Q: What does ωB97M-V//ωB97X-D3(BJ) give for gaseous Hf(CH2SiMe3)Cl3 (name: trichloro(trimethylsilylmethyl)hafnium)?
A: The ΔE for cation relaxation from the neutral equilibrium structure to a rearranged structure is -0.78 eV and the energy change of the anion on relaxation from the neutral geometry is -0.61 eV.